compound & symmetry & system & functional & remark & result & experiment \\
\hline
GeScSiV & #26 & - & DFT (PBEsol) & - & a-axis lattice constant 3.694 Å; length of lattice vector b 5.066 Å; length of lattice vector c 6.667 Å; crystallographic density D$_x$ 5.232 g cm⁻³; avg. NN distance r$_{NN}$ 2.518 Å; shortest interatomic distance 2.465 Å & - \\
Se$_4$SnTi & #10 & Bi$_\text{Sn}$, 1-in-4 replacement & rev-vdW-DF2 & - & DOS within ~0.4 eV of E$_F$ 0.356 states/eV per atom & - \\
cesium hexafluorostannate (Cs$_2$SnF$_6$) & #164 & (11$\bar{2}$0) face, 6.3 Å thick film & PET-MAD-S 1.6 (machine-learned potential) & - & surface formation energy 0.34 J m-2 & - \\
SbAs & R3m & (11-20) surface, 10.1 Å film & DFT-LDA & - & electron affinity (EA) 4.57 eV & - \\
B$_2$CoFe & #38 & - & DFT (PBE) & - & ΔH$_f$ -0.35 eV per atom & - \\
MoSe$_2$TaTe$_2$ & #156 & - & DFT-LDA & - & DOS within ~0.4 eV of E$_F$ 0.440 states/eV per atom & - \\
alpha-MgCl2 & R-3m & sheet, 4 layers & DFT-LDA & - & ionization potential 8.22 eV & - \\
BiSbTe3 & P21/m & - & PBE+D3(BJ) & - & cell volume per atom 32.4 A^3/atom & - \\
δ-tungsten mononitride & #187 & (11$\bar{2}$0) face, 5.7 Å thick film & DFT (PBE) & doubtful & WF 4.23 eV & WN (phase not stated): work function = 5 eV (capacitor top electrode material) \\
BiNaTe$_2$ & #160 & (11$\bar{2}$0) face, 5.2 Å thick film & DFT (PBEsol) & - & ionization potential 5.28 eV & - \\
PtSe$_2$Te$_2$Ti & - & free-standing 2D crystal & rev-vdW-DF2 & doubtful & WF 5.11 eV & - \\
WMoSi4 & C2/m & (100) surface, 3.9 Å film & revPBE & - & DOS within ~0.2 eV of E$_F$ 1.099 states/eV per atom & - \\
SeTeW & #164 & free-standing 2D crystal, 3 ML & PBE+rVV10L & doubtful & electron affinity (EA) 3.84 eV & - \\
Cs$_2$Rb & #69 & neutral v$_\text{Cs}$, 27-atom supercell & revPBE+D3(BJ) & - & DOS within ~0.4 eV of E$_F$ 1.070 states/eV per atom & - \\
Hf$_3$O$_8$Zr & #25 & In$_\text{Hf}$ (site 1 of 2), 1-in-6 replacement & DFT (PBEsol) & - & a-axis lattice constant 3.597 Å; length of lattice vector b 7.217 Å; length of lattice vector c 5.153 Å; ⟨d$_{NN}$⟩ (dopant site, 4-fold coordination) 2.098 Å; change in average atomic volume 1.447 % & - \\
RuW & #187 & neutral Ru$_\text{W}$, supercell size: 36 atoms, chemical potential limit: Ru-rich & RPBE & doubtful: it includes the strain energy of another functional's geometry & formation energy E$_f$ -0.59 eV & - \\
C$_6$Si$_5$Sn & #156 & neutral v$_\text{C}$ (site 4 of 6), 48-atom supercell & DFT (PBEsol) & - & average displacement of first-nearest-neighbor atoms away from the defect site 0.012 Å; maximum displacement of a host atom from its unrelaxed position 0.146 Å & - \\
Pt$_2$STe & #11 & (010) face, 3.8 Å thick film & DFT (PBEsol) & - & surface formation energy 0.72 J m-2 & - \\
NbO$_4$Ti & #119 & - & WC & - & net spin moment 0.11 Bohr magnetons per atom & - \\
Cu$_3$PdZn$_2$ & #164 & - & DFT (PBEsol) & - & cell volume per atom 12.6 A^3/atom & - \\
Al$_2$Cu & - & (110)-oriented slab, ~12 Å thick, outermost Al replaced by Pt & DFT (PBE) & - & DOS within ~0.2 eV of E$_F$ 0.318 states/eV per atom & - \\
WMoSe2Te2 & P-6m2 & neutral Se vacancy, under -0.75% of biaxial strain in the (0001) plane (on the ordered crystal's own axes), 24-atom cell, from the pure elements & rev-vdW-DF2 & - & formation energy E$_f$ 3.26 eV & - \\
Al$_5$N$_6$Y & #156 & Pb$_\text{Al}$ (site 2 of 5), 1-in-15 replacement & optB88-vdW & - & theoretical largest gap near E$_F$ 0.791 eV; theoretical E$_{LUMO}$ − E$_{HOMO}$ 0.135 eV & - \\
PdSi$_2$Ti & #31 & (100) face, 3.9 Å thick film & DFT (PBEsol) & - & DOS within ~0.2 eV of E$_F$ 0.610 states/eV per atom & - \\